## gas-phase dissociative ionization e⁻ + IrCp(NCMe) → IrCp⁺ + MeCN + 2 e⁻, NCMe: acetonitrile
B2GP-PLYP-D3(BJ)//ωB97X-D3(BJ) results
remark: not checked against measurements
thermochemical threshold at 0 K: 9.61 eV

## gas-phase dissociative electron attachment e⁻ + YCl2(OtBu) → YCl(OtBu)⁻ + Cl
ωB97M-V//ωB97X-D3(BJ) results
remark: not checked against measurements
thermochemical threshold at 0 K: 4.22 eV

## gas-phase dissociative electron attachment e⁻ + As(iPr)3 → As(iPr)2 + iPr⁻
ωB97M-V//ωB97X-D3(BJ) results
remark: not checked against measurements
thermochemical threshold at 0 K: 2.73 eV

## the gas-phase dissociative electron attachment e⁻ + BCpMe2 → BCpMe + CH3⁻
PBE0-D3(BJ)//ωB97X-D3(BJ) results
remark: not checked against measurements
thermochemical threshold at 0 K: 3.92 eV